PBE run on brucite (Mg(OH)2) (space group P-3m1) finished: theoretical smallest valence-to-conduction band separation at the same k-point = 4.15 eV
HSE06 run on B2CS (space group Pna21) finished: theoretical smallest valence-to-conduction band separation at the same k-point = 2.35 eV
r²SCAN run on Lu3InO6 (space group R3) finished: theoretical smallest valence-to-conduction band separation at the same k-point = 3.77 eV
r²SCAN run on InVO4 (space group I-4) finished: theoretical smallest valence-to-conduction band separation at the same k-point = 3.74 eV
r2SCAN+rVV10 run on TlS (space group Pnma) finished: theoretical smallest valence-to-conduction band separation at the same k-point = 1.43 eV; vs experiment: TlS (TlS II, α-NaFeO2 type, R-3m): optical gap = 1.0 eV (298 K, high-pressure phase retained at ambient pressure, uncertainty 0.1 eV, optical absorption)
HSEsol run on Zn2SeS (space group I-42d) finished: theoretical smallest valence-to-conduction band separation at the same k-point = 2.77 eV, density = 4.84 g/cm³, signed distance to the hull of all other phases (positive above) = 6 meV/atom
r²SCAN run on CsAsF6 (space group R-3m) finished: theoretical smallest valence-to-conduction band separation at the same k-point = 6.63 eV
HSE06 run on PbAu2S2 (space group C2/c) finished: theoretical smallest valence-to-conduction band separation at the same k-point = 1.80 eV
HSEsol run on Na6CdSe4 (space group P63mc) finished: theoretical smallest valence-to-conduction band separation at the same k-point = 2.40 eV, density = 3.39 g/cm³, signed distance to the hull of all other phases (positive above) = 2 meV/atom
HSE06 run on Cu2CdSiS4 (space group Pmn21) finished: theoretical smallest valence-to-conduction band separation at the same k-point = 2.38 eV; vs experiment: band gap = 2.45 eV (orthorhombic)
HSE06 run on Tb2O3 (space group P6322) (remark: 4f levels left out) finished: theoretical smallest valence-to-conduction band separation at the same k-point = 4.20 eV; vs experiment: Tb2O3 (Ia-3): band gap = 3.7 eV
HSE06 run on HfCl2 (space group Pnma) finished: theoretical smallest valence-to-conduction band separation at the same k-point = 1.32 eV
optB86b-vdW run on Tm(OH)3 (space group P1) (remark: 4f levels left out) finished: theoretical smallest valence-to-conduction band separation at the same k-point = 5.01 eV
HSE06 run on NaMn2CuAs2 (space group I41md) finished: theoretical smallest valence-to-conduction band separation at the same k-point = 1.54 eV, density = 4.81 g/cm³
HSE06+D3 run on NbS2Br2 (space group C2/m) finished: theoretical smallest valence-to-conduction band separation at the same k-point = 2.34 eV, density = 4.58 g/cm³, signed distance to the hull of all other phases (positive above) = -76 meV/atom
HSEsol run on Rb2Pt3Se4 (space group R-3m) finished: theoretical smallest valence-to-conduction band separation at the same k-point = 2.37 eV, density = 6.85 g/cm³, signed distance to the hull of all other phases (positive above) = 5 meV/atom